Simulation summary

formula, symmetry, method, remark, "energy of mixing ΔE_mix (reference states: SnGeSSe and SnGeSTe, both in space group Pmn21) [meV per atom]"
Sn2Ge2S2TeSe, Pm, r²SCAN, doubtful: it includes the strain energy of another functional's geometry, 4.070